Simulation summary

At the LDA on rescaled PBEsol geometries level, the [1-11]-oriented step edge on the (110) face of MoSi$_{2}$ (molybdenum silicide) (C11b type, unreconstructed surface, single-layer step) (remark: the same calculation in r2SCAN+rVV10 missed its lab check; not converged with the slab's thickness or the k-mesh) shows a step energy per unit length normalized to that of the step along [1-10] of 3.44.